First-principles data

[r2SCAN meta-GGA] RbCsZn2AsP (#12) (remark: doubtful): electron effective mass m* = 0.40 m_0
[GGA-PBEsol] CsAgSeF6 (#149) (remark: doubtful): electron effective mass m* = 1.52 m_0
[mBJ] Li2PbGeTe4 (I-42m): electron effective mass m* = 1.05 m_0
[GGA-PBEsol] Mg2Cd2Hg2Te5S (C2): electron effective mass m* = 0.06 m_0
[v2-sregTM] Ba2MgSeO6 (#225): electron effective mass m* = 0.30 m_0
[GGA-PBEsol] KAg2SbCl6 (R-3): electron effective mass m* = 0.88 m_0
[GGA-PBEsol] CaMnTe2O8 (#12): electron effective mass m* = 1.05 m_0
[r2SCAN meta-GGA] CaAg2SiS4 (#121): electron effective mass m* = 0.27 m_0
[GGA-PBEsol] Cs2SrHgCl6 (#225): electron effective mass m* = 0.41 m_0
[GGA-PBEsol] K2TlAsCl6 (R3): electron effective mass m* = 0.51 m_0
[GGA-PBEsol] NaAuS2 (P4/mbm): electron effective mass m* = 0.63 m_0
[SCAN+rVV10] magnesium pyrovanadate (#12) (remark: doubtful): electron effective mass m* = 2.36 m_0
[TM] ZrRuI6 (P31m): electron effective mass m* = 1.31 m_0
[DFT-LDA] SrLa2ZrO6 (#148): electron effective mass m* = 0.54 m_0
[r2SCAN+D4] Rb3TeO3F3 (#146): electron effective mass m* = 0.67 m_0
[optB88-vdW] AgCuCo2O4 (#187): electron effective mass m* = 0.57 m_0